{"compound": "pristine tungsten (110) substrate", "system": "surface W atom (bonded to H and 10 W, and to C of the adsorbate; 0.1 Å above the adsorbate-free surface's top heavy atom) beside intact adsorbed SiMe3(NHSiMe3), surface coverage 0.88 nm⁻²", "method": "r2SCAN ΔSCF on r2SCAN+rVV10 geometries", "remark": "its lab check passed, but had no case like this; at best metastable, as a reacted form is lower", "W 4f7/2 core-level binding energy relative to E_F (calibrated against one experimental peak) [eV]": 31.21, "XPS chemical shift of W 4f7/2 from the substrate component [eV]": -0.18, "W 4f7/2 initial-state shift vs. the substrate line [eV]": 0.00, "core-hole screening contribution to the W 4f7/2 BE shift relative to the substrate signal [eV]": -0.18}